Simulation summary

When SnZnHf2Sb2 (P-4m2) is calculated with r2SCAN, the net magnetic moment is 0.00 μB per atom. We ran HSE06 on TaMg2N3 (C2/m) and found that its volume is 10.3 Å³ per atom. When the (110) surface of RhCuGa2 (Cmme) is calculated with r2SCAN+rVV10, the surface energy is 1.54 J/m². We ran r2SCAN+rVV10 on WY2Ca4O8F4 (P-1) and found that its formation energy is -3.63 eV per atom. We ran r2SCAN+rVV10 on the (100) surface of La3CBi (Pm-3m) and found that its surface energy is 0.74 J/m². When Nb4Sc4F27 (P-1) is calculated with r2SCAN, the shear modulus is 34 GPa and the Young's modulus is 84 GPa. We ran r2SCAN on HfScN2 (R-3m) and found that its formation energy is -2.11 eV per atom. We ran r2SCAN on Al2Sr2C2O (R-3m) and found that its electronic permittivity by r2SCAN is 6.43. We ran HSE06 on Mg4Zn2Ni3O9 (Fm-3m) and found that its formation energy is -2.06 eV per atom. When Ta2BaO6 (P6_3/mcm) is calculated with r2SCAN, harmonic, the lowest optical phonon at Γ (negative if imaginary) by r2SCAN is 19 cm⁻¹, the highest phonon at Γ without the LO shift by r2SCAN is 774 cm⁻¹, the lowest phonon among the waves that double the cell (negative if imaginary) by r2SCAN is 22 cm⁻¹, the most imaginary phonon (negative, or 0 if there is none) by r2SCAN is 0 cm⁻¹, the top of the phonon spectrum by r2SCAN is 774 cm⁻¹ and the mean phonon frequency by r2SCAN is 350 cm⁻¹. When rock-salt BaTe is calculated with r2SCAN+rVV10, the calculated least direct gap is 2.27 eV. When a (221) slab of Ni4ZrAs2 (P4_2/mnm) is calculated with r2SCAN, the surface energy is 1.57 J/m². We ran r2SCAN on a (010) slab of VRuLa2O6 (P2_1/c) and found that its ionization potential is 3.92 eV. When Al2BeSiO6 (Cmce) is calculated with r2SCAN, the formation energy is -3.13 eV per atom. We ran HSE06, as a correction to r2SCAN+rVV10 on a (0001) slab of AlGa2Ge3As3O18 (P312) (against: Si) and found that its ionisation energy by HSE06 is 10.50 eV and its electron affinity by HSE06 is 6.39 eV. We ran r2SCAN on Li4Ca2Si2S3 (R-3m) and found that its density is 2.08 g/cm³, its energy above competing phases is 43 meV/atom and its cohesive energy is 3.96 eV/atom.